First-principles data

With rev-vdW-DF2, we obtain for the band of the O-H stretch of OH bonded to Al (the higher in wavenumber of 2 such; one mode per cell) at the reacting site before the step O-H* + HfCl4 → O-HfCl3* + HCl on amorphous Al2O3 with 7.2 OH per nm² (1.1 nm² cell) (remark: one small patch, and a learned potential made the glass; other bonds also changed, which the equation doesn't show) a mean length of the stretching bonds of 0.966 Å. Calculations on the reaction Mg* + F* + Zn(C2H5)2(g) → Mg(C2H5)* + ZnF(C2H5)(g) at a top Mg atom (originally bonded to 5 F) on MgF2 (110) surface (lateral cell area of 1.58 nm²) with ωB97M-V//r²SCAN+rVV10 (remark: not checked against measurements) yield a reaction energy of the ligand's uptake of 2.31 eV. Calculations on a Zn atom (bonded to 4 O; 3.23 Å from the defect) at interstitial H (charge -1; as H on metal; nearest metals Zn at 1.6 Å, Zn at 1.8 Å, Zn at 3.1 Å, Zn at 3.2 Å and Ga at 3.3 Å) in non-crystalline Ga-Zn oxide of metal composition Ga:Zn = 1:5 with LAK on r²SCAN geometries (remark: such values missed their lab check; a learned potential made the glass; usually not the lowest form at this charge) yield a quadrupole coupling C_Q of ⁶⁷Zn of -19.3 MHz. With r²SCAN+rVV10, we obtain for a short-circuited Pt(111)/wurtzite AlN(0001)/Pt(111) capacitor (8 cation planes thick, fcc Pt strained to fit the film, abrupt single-domain model, with 1 N added for each outermost cation at its top interface, at the bottom electrode) (remark: this method missed its lab check; an electrode reconstructed; includes any change in the interface's bonding) a change in the electron barrier on polarization switching (pointing away from the electrode minus toward it) of -0.10 eV and an effective screening length of -0.003 Å. With HSE06 on r²SCAN geometries, we obtain for substitutional Ga on the Al site at the Al-core 90° Shockley partial in AlSb in F-43m (Burgers vector 1/6⟨112⟩, line along ⟨110⟩, glide plane (111), core structure: glide set, with the double-period reconstruction, one defect per 17.5 Å of line) (remark: not checked against measurements) a most stable charge state (at the core, Fermi level at mid-gap) of 0.00 e and a most stable charge state (in the bulk, Fermi level at mid-gap) of 0.00 e. With HSE06, we obtain for a Te–As defect pair (Te_As–As_Ga) in GaAs (charge 0, spin 1/2, about C3v symmetry, nucleus: As with 4 Ga at 2.45 to 2.46 Å, 6.15 Å from the atom with the most spin, mean of 6 alike) a net spin on the atom (in its Voronoi cell) of 0.006 electrons, a net s spin on the atom (in its PAW sphere) of 0.002 electrons and a net p spin on the atom (in its PAW sphere) of 0.001 electrons. With HSE06 on r²SCAN+rVV10 geometries, we obtain for Si/Ce co-doped orthorhombic Pbcn Hf0.5Zr0.5O2 with 3.12% Si and 3.12% Ce on the cation sites (fully relaxed, single Hf15Zr15SiCeO64 SQS) (remark: not checked against measurements) a theoretical band gap (counting any defect levels) of 4.27 eV. With HSE06, we obtain for B on Te's site in Mg3CdTe4 in P-43m (an ordered alloy) (remark: a lower state may be missing; a charge may not be stable; a further charge may be stable) a highest stable charge of 5 e. Calculations on HfCp(NMe2)3 adsorbed on GaN(0001), with NH2 on three in four of the top Ga atoms and NH3 on the rest (molecularly adsorbed at 0.95 per nm²) with r²SCAN+rVV10 (remark: not checked against measurements; the slab has an unscreened polarization field) yield an adsorption energy (negative if bound) of -0.79 eV. With HSE06, we obtain for an O atom (bonded to 1 Si at 1.63 Å and 2 Hf at 2.15 to 2.17 Å; 4.7 Å from the defect's centre; 0.2 Å into the amorphous SiO2 from the interface) at an O vacancy with added 2 F (charge 0; 0.8 Å into the amorphous HfO2 from the interface) in a stack of a-HfO2-coated a-SiO2 (remark: one small model of the interface; includes a wider rearrangement of the stack) an intrinsic-atomic-orbital (IAO) charge of O (ground state) of -0.85 e. With harmonic transition-state theory on optB88-vdW//rev-vdW-DF2, we obtain for the reaction Hf(N(CH3)2)(NH2)(Cp)* → Hf(N(CH3)2)Cp(NH)* + H* on Hf/N-terminated HfN(100) (remark: the same calculation in rev-vdW-DF2 missed its lab check on barriers; the barrier may be too low, as DFT didn't follow the whole path) a log10 of the forward rate constant in s⁻¹ (200 °C) of 5.3, a log10 of the forward rate constant in s⁻¹ (300 °C) of 6.6, a log10 of the forward rate constant in s⁻¹ (400 °C) of 7.5 and a log10 of the backward rate constant in s⁻¹ (300 °C, per site at unit coverages) of -0.7. With r2SCAN, we obtain for a Ga atom (bonded to 4 O; 2.55 Å from the defect) at interstitial H (charge -1; as a hydroxyl; nearest metals Ga at 2.5 Å, In at 2.6 Å, In at 2.7 Å, Zn at 2.8 Å and In at 2.8 Å) in amorphous indium gallium zinc oxide with an atomic ratio of In:Ga:Zn = 3:1:1 (remark: such values missed their lab check; a learned potential made the glass; it may ionize in a larger cell; metals trap two of the electrons, and in HSE06 such forms are almost never as stable as charge +1) a quadrupole coupling C_Q of ⁷¹Ga of -22.8 MHz and a field-gradient asymmetry η of 0.87. With HSE06-D3//r²SCAN+rVV10, we obtain for N2O adsorbed on α-cristobalite SiO2(101) with 4.9 F per nm² (coverage 0.61 per nm², intact) (remark: not checked against measurements) an adsorption energy (negative if bound) of -0.20 eV. With PBEsol on r²SCAN geometries, we obtain for vacancy-mediated migration of Au in IrAl in Pm-3m (occupying the Al lattice site, associated with a missing Al atom) (remark: the same calculation in r2SCAN missed its lab check; may not be converged with the cell's size) an activation energy of diffusion at a fixed vacancy concentration of 2.69 eV. With r2SCAN, we obtain for V_Al near the interfaces of SiO2 on polar-terminated Al0.25Ga0.75N (Al0.25Ga0.75N side of interface 1 (metal face (0001), against SiO2), 5.8 Å deep, coordinated by 4 N) (remark: one site in one model; a metastable level in HSE06; the defect moves or rebonds away from this site; not converged with the cell's size; a broken-symmetry spin state; the same calculation in HSE06 missed its lab check) a transition level above valence band of Al0.25Ga0.75N (+2/+1) of 0.43 eV. Calculations on surface-bound Mo(PF3)6 on (001)-oriented, Mo/N-terminated beta-phase Mo2N with detailed balance with unit sticking on optB88-vdW//rev-vdW-DF2 (remark: the same calculation in rev-vdW-DF2 missed its lab check on binding energies) yield a log10 of the desorption rate constant in s⁻¹ (200 °C) of 9.4, a log10 of the desorption rate constant in s⁻¹ (300 °C) of 10.7 and a log10 of the desorption rate constant in s⁻¹ (400 °C) of 11.6. Calculations on an In atom (bonded to 6 O; 3.35 Å from the defect) at interstitial H (charge -1; as a hydroxyl; nearest metals Ga at 2.2 Å, Ga at 2.7 Å, Ga at 2.7 Å, Ga at 2.8 Å and In at 3.0 Å) in amorphous indium gallium zinc oxide with an atomic ratio of In:Ga:Zn = 1:4:1 with r2SCAN (remark: not checked against measurements; a learned potential made the glass; metals trap two of the electrons, and in HSE06 such forms are almost never as stable as charge +1; includes a lasting rearrangement of the glass; without the cell's charged background, about 0.2 eV higher per unit of positive charge; with the core hole its sign may differ) yield an initial-state In 1s binding-energy shift (relative to its element's mean in the defect-free film) of -0.13 eV and an initial-state In 1s binding-energy shift (relative to the same atom without the defect) of 0.19 eV. Calculations on the etch step (*N)2SiF2 + HF(g) + H2O(g) → (*N)SiF3 + *NH + H2O(g) (HF breaking the Si-N back bond, with H2O as the proton's relay; once the site has reacted with 1 HF) on non-crystalline Si3N4 with surface concentrations [NH2] = 4.3 nm⁻² and [NH] = 4.3 nm⁻² (cleavage of the 1.71 Å bond of the Si initially coordinated by F at 1.59 and 1.60 Å and N at 1.71 and 1.73 Å, cell area 1.16 nm²) with r²SCAN+rVV10 (remark: its edge-sharing tetrahedra may be unusually reactive; one patch of a glass that a learned potential made; one site of one small amorphous model; the surface is metastable, as it has a lower form) yield a highest occupied level of the slab (after the step, with any gaseous product gone, relative to vacuum) of -4.94 eV, a lowest unoccupied level of the slab (after the step, with any gaseous product gone, relative to vacuum) of -1.05 eV and a change in the cell's outward dipole (after the step, with any gaseous product gone, from the surface before the step) of 0.04 e Å. Calculations on the reaction CHCCHCHCC* + O* → CCCHCHCC* + OH* on the Rh(100) surface with rev-vdW-DF2 (remark: this method missed its lab check) yield an activation barrier from the separately adsorbed reactants of 1.34 eV. Calculations on an O atom (bonded to 4 Zn; 3.78 Å from the defect) at interstitial H (charge +1; as a hydroxyl; nearest metals Zn at 2.2 Å, Zn at 2.4 Å, Zn at 2.5 Å, Zn at 2.6 Å and Zn at 3.0 Å) in non-crystalline In-Zn oxide of metal composition In:Zn = 1:5 with LAK on r²SCAN geometries (remark: such values missed their lab check; a learned potential made the glass; includes a lasting rearrangement of the glass) yield a quadrupole coupling C_Q of ¹⁷O of 0.80 MHz. Calculations on an O atom (bonded to 3 In and 1 Ga; 3.08 Å from the defect) at an O vacancy holding two H (charge +2; as one H on metal and a hydroxyl; the missing O was bonded to 1 In and 2 Zn; nearest metals Zn at 1.9 Å, Zn at 2.0 Å, In at 2.1 Å, In at 3.3 Å and Ga at 3.4 Å) in amorphous indium gallium zinc oxide with an atomic ratio of In:Ga:Zn = 3:1:2 with LAK on r²SCAN geometries (remark: such values missed their lab check; a learned potential made the glass) yield a quadrupole coupling C_Q of ¹⁷O of 3.26 MHz. With HSE06-D3(BJ)//r²SCAN+rVV10, we obtain for the etch step *ZnF2 + *O + HF(g) + HF(g) → *ZnF2-F + *O-H + HF(g), where F is shared with Zn and Zn (HF splitting its H-F bond over ZnF2 and O, with a second HF as the proton's relay) on wurtzite-phase ZnO(0001) after fluorination, with 5.6 bridging F per nm² (periodic slab with a lateral area of 1.08 nm²) (remark: not checked against measurements; the polar slab has an unscreened field) a co-adsorption energy of both molecules before reaction (negative if bound) of -1.78 eV and a reaction energy (from the separated reactants to the separated products, at the best site found) of -0.82 eV. Calculations on the recoil ejection of Al from the surface of AlN(10-10), with one OH on each top Al and one H on each top N (kick along the outward normal to the Al atom, which has 4 Al-N bonds to the surface and lies 3.09 Å below the highest atom, 0.93 nm² cell at 0 K) with r2SCAN yield a mean length of its Al-N bonds to the surface (before the kick) of 1.88 Å, a Bader charge of the kicked Al (before the kick) of 2.40 e and a mean Bader charge of the N bonded to it (before the kick) of -2.23 e. Calculations on a surface Ta atom (bonded to 5 N, and to N of the adsorbate; 0.6 Å below the adsorbate-free surface's top heavy atom) beside intact adsorbed NMe3 on bare, distorted (100) surface of cubic TaN (surface coverage 0.65 nm⁻²) with PBEsol ΔSCF on r²SCAN+rVV10 geometries (remark: its lab check passed, but had no case like this; the thin slab distorts; the surface is metastable, as it has a lower form; the slab is probably too thin, so it may be 0.4 eV off; its calibration, in a metal, may not carry over) yield a core-level Ta 4f7/2 binding energy (from the Fermi level, calibrated to one measured line) of 23.76 eV. With r2SCAN, we obtain for Pd2Si in P-62m (Fe2P-type, (0001)[-12-10] shear, other stress components relaxed) a volume change (at 1.4% shear strain) of 0.0 %, a volume change (at 3.5% shear strain) of 0.2 %, a volume change (at 7% shear strain) of 0.6 %, a volume change (at 10.5% shear strain) of 1.5 %, a volume change (at 12.2% shear strain) of 2.0 % and a volume change (at 14% shear strain) of 2.6 %. With rev-vdW-DF2, we obtain for the band of the O-H stretch of weakly hydrogen-bonded OH bonded to Ga and In (one mode per cell) at the reacting site after the step O-H* + Si(OEt)4 → O-Si(OEt)3* + EtOH on amorphous InGaZnO4 with 6.9 OH per nm² (1.2 nm² cell) (remark: one small patch, and a learned potential made the glass; the product may have lower forms) a mean length of the stretching bonds of 0.977 Å. With r2SCAN, we obtain for an O atom (bonded to 1 In, 1 Ga and 1 Zn; 3.76 Å from the defect) at an O vacancy holding one H (charge -1; as H on metal; the missing O was bonded to 3 In and 1 Zn; nearest metals In at 1.8 Å, In at 2.1 Å, Zn at 2.2 Å, In at 2.3 Å and Ga at 3.2 Å) in amorphous indium gallium zinc oxide with an atomic ratio of In:Ga:Zn = 2:1:1 (remark: such values missed their lab check; a learned potential made the glass; it may ionize in a larger cell; metals trap two of the electrons, and in HSE06 such forms are almost never as stable as charge +1; the sign means little, as η is near 1) a quadrupole coupling C_Q of ¹⁷O of 4.80 MHz and a field-gradient asymmetry η of 0.93. Calculations on an O atom (bonded to 3 In at 2.03 to 2.18 Å) in In2O3 in the amorphous phase (undefected host, quenched structure no. 5) with LAK on r²SCAN geometries (remark: such values missed their lab check; a learned potential made the glass) yield a quadrupole coupling C_Q of ¹⁷O of 4.12 MHz. Calculations on an O atom (neighbours In at 2.06 Å (which has 4 O), In at 2.21 Å (6 O), In at 2.24 Å (5 O), In at 2.25 Å (6 O); 2.52 Å from the defect) at an O vacancy (charge +2; the missing O was bonded to 3 In and 1 Zn; nearest metals Zn at 2.2 Å, In at 2.4 Å, In at 2.5 Å, In at 2.6 Å and In at 3.0 Å) in amorphous In-Ga-Zn oxide (In:Ga:Zn = 5:1:3) (1 eV broadening, energy scale calibrated to ZnO's measured peak) with LAK with a full core hole on r²SCAN geometries (remark: such values missed their lab check; a learned potential made the glass) yield an onset of the O K-edge absorption (where the cross-section reaches 0.25 Mb) of 531.27 eV, a centroid of the O K-edge absorption (over 528 to 548 eV) of 538.42 eV, a peak energy of the O K-edge absorption (1st of 4 peaks) of 533.1 eV, a peak energy of the O K-edge absorption (2nd of 4 peaks) of 537.6 eV, a peak energy of the O K-edge absorption (3rd of 4 peaks) of 540.6 eV and a peak energy of the O K-edge absorption (4th of 4 peaks) of 546.5 eV. Calculations on the reaction MoO2Cl2* → MoO2Cl* + Cl* on Mo(110) precovered with 7.1 CO per nm² (1.12 nm² cell) with harmonic transition-state theory on RPBE//rev-vdW-DF2 (remark: it may split as it lands; may be too fast, as any rise to the separated fragments isn't counted) yield a log10 of the forward rate constant in s⁻¹ (200 °C) of 12.4, a log10 of the forward rate constant in s⁻¹ (300 °C) of 12.5 and a log10 of the forward rate constant in s⁻¹ (400 °C) of 12.5. With r²SCAN+rVV10 on rev-vdW-DF2 geometries, we obtain for an ordered monolayer of the sulfonic acid C10H5F17O3S (R-SO3H → RSO3* + ½ H2, R = 1H,1H,2H,2H-perfluorodecyl) on adsorbate-free Al(111) surface (coverage 2.42 molecules nm⁻², 1 per surface cell) (remark: this kind of calculation missed its lab check; such changes were mostly too negative; a thicker slab binds a little more weakly) a change in work function on coating of 0.06 eV. With HISS, we obtain for O_i near Al2O3/Ga-terminated GaAs(001) (1.4 Å into the amorphous Al2O3 from interface 2, the lower cation-terminated (001) face of GaAs against Al2O3, bonded to 1 Al + 1 O at charge 0, bonded to 1 Al + 1 Ga at charge -2) (remark: one site in one model; one charge is only metastable; the same calculation in HSE06 missed its lab check) a transition level above valence band of GaAs (0/-2) of -0.18 eV.